crystal; symmetry; theory; mean distance from the Sb site to its 6 nearest neighbours [Å]
monoclinic TaAl2SbO8; No. 8; GGA-PBEsol; 1.997
monoclinic TaSbO5; No. 10; r²SCAN; 1.969
monoclinic NbTaSb2; No. 7; GGA-PBEsol; 2.781
TaSbS5; Pm; GGA-PBE; 3.014
monoclinic CrMoSb4; No. 10; GGA-PBEsol; 2.913